Ba2CuWO6 (I4/mmm) by r²SCAN+U → density 7.61 g/cm³, energy above competing phases 4 meV/atom